Calculated properties

HSE06-D3(BJ)//r2SCAN+rVV10 predicts that the reaction Zr* + 4 F* + 2 HI(g) → Zr vacancy + ZrF2I2(g) + 2 HF(g) at a top Zr atom (originally bonded to 6 F) on non-crystalline ZrF4 (periodic surface cell, 1.39 nm² in area) (remark: r2SCAN+rVV10 missed its lab check on which materials etch; one site of one small amorphous model) has an overall reaction energy per atom removed of 3.18 eV.